crystal & case & method & remark & segregation energy from a substitutional site in bulk RuAl (negative if bound) (most stable site) [eV] \\
\hline
Mn substituting for Ru at the Σ9 (221)[1-10] symmetric tilt grain boundary in CsCl-type RuAl & one solute atom per 0.80 nm² & r²SCAN & not checked against measurements & -0.35 \\